Calculated properties

Formula; Symmetry; Method; Remark; Formation energy referenced to the Pmm2 phases of MgSn5O6 and MgGe5O6 [meV per atom]
MgSnGe4O6; Pmm2, orthorhombic; rev-vdW-DF2; doubtful: it includes the strain energy of another functional's geometry; 1.355
MgSn4GeO6; Pmm2, orthorhombic; r²SCAN; doubtful: it includes the strain energy of another functional's geometry; 8.391